Task: estimate the PET-OMAD-S (machine-learned potential) result for YScCu$_2$ (Fm-3m).
Answer: bulk elastic modulus 81 GPa

Q: What does DFT-PBEsol give for Ni3Sn2P2 (R-3m)?
A: The bulk elastic modulus is 118 GPa.

Q: What does DFT (r2SCAN) give for NiIn$_2$ (I4/mcm)?
A: The bulk elastic modulus is 77 GPa.

Q: What does DFT-PBEsol give for Mo$_2$Al$_3$ (I4/mmm)?
A: The bulk elastic modulus is 153 GPa.